Simulation summary

orthorhombic Ag3Ba2Ga in Pmm2, orthorhombic; HSE06; calculated band-gap energy: 0.00 eV
Al2MgSe4 spinel; PBEsol; hole eff. mass (directional harmonic avg.): 0.617 mₑ; G_VRH: 27.51 GPa; E_VRH: 72.64 GPa; C11: 85.66 GPa; C12: 58.39 GPa
rhombohedral LiNO3 (lithium nitrate) in R-3c, rhombohedral; G0W0+BSE; binding energy of the lowest zero-momentum exciton: 4.553 eV; optical gap (lowest bright exciton): 6.771 eV; n(589 nm) with excitonic effects: 1.589 [measured: refractive index 1.435 (at 589 nm, along c)]
trigonal CoCu2 in P-3m1, trigonal; SevenNet-l3i5 (machine-learned potential); ΔH_f: 0.16 eV/atom
orthorhombic GaLa2Zn in Pmm2, orthorhombic; r2SCAN+rVV10; density of states within about 0.2 eV of the Fermi energy: 0.716 states/eV per atom; average Fermi velocity: 2.969 10⁵ m/s
CaInI3 in Cmcm; r2SCAN (remark: without LO-TO splitting); ω_max(Γ): 184 cm-1
triclinic GaLuSSe2TeZn in P1, triclinic; PBEsol; average volume per atom: 26.1 Å3/atom
RbAsCl3F in P1, -1.5% biaxial strain in the (001) plane; HSE06; calculated band-gap energy: 4.68 eV
rhombohedral AlAsGaSb in R3m, rhombohedral; HSE06; calculated band-gap energy: 0.18 eV
rhombohedral BiBr6CsLi2 in R-3, rhombohedral, -1% biaxial strain in the (10-10) plane; HSE06; calculated lowest direct band-gap energy E_dir: 4.300 eV
tetragonal AlLi2O4Y in I-42m, tetragonal; PBEsol; calculated band-gap energy: 5.10 eV
brownmillerite In2O5Sr2 in Ima2, orthorhombic, -1.6% uniaxial strain along [100]; PET-MAD-S 1.6 (machine-learned potential); E(ε) − E(0): 1.338 meV atom⁻¹; applied uniaxial stress (σ > 0 for tension): -1.738 GPa
MgCdZn2Se4 in Amm2; r2SCAN+D3(BJ); ΔH_f: -0.95 eV/atom
rhombohedral MoNi3 in R-3m, rhombohedral; MACE-MPA-0 (machine-learned potential); ΔH_f: 0.13 eV/atom
Rb2AuH5 in I4mm; r2SCAN (remark: without LO-TO splitting); ω_max(Γ): 2077 cm-1
trigonal Mg3O8Si2Zn in P-3m1, trigonal; PET-OMat-S+D3(BJ) (machine-learned potential); lowest ω_opt(Γ) (< 0 if imaginary): 128.3 cm-1; average lattice thermal conductivity at 300 K: 4.988 W/m-K; basal-plane (⊥ c) lattice thermal conductivity at T = 300 K: 3.808 W/m-K; c-axis lattice thermal conductivity at 300 K: 7.346 W/m-K; average lattice thermal conductivity of the isotopically pure crystal at 300 K: 5.100 W/m-K